{"formula": "c-BN", "case": "Mn replacing B, charge +1, spin 1/2, about D2d symmetry, nucleus: B with 4 N at 1.56 Å, 5.12 Å from the atom with the most spin, mean of 4 alike", "xc": "DFT-HSE06", "remark": "in a test radical the isotropic part was over 25% off the all-electron value", "A(¹¹B) principal value (smallest in magnitude) [MHz]": 0.19, "¹¹B principal hyperfine component A_2 (intermediate in magnitude) [MHz]": 0.31, "largest-magnitude principal value of the ¹¹B hyperfine tensor [MHz]": 0.77, "core spin-polarisation contribution to the ¹¹B Fermi contact term [MHz]": -0.03}